DFT results

DFT-r2SCAN run on excess oxygen atom in a-Cu50Ta50, energetically preferred site, mean of the cells (remark: a most stable site has a host atom moved to another place, and a lower one may have been missed; a learned potential made the glass) finished: distance from O to the nearest host atom = 2.07 Å, coordination number of O = 5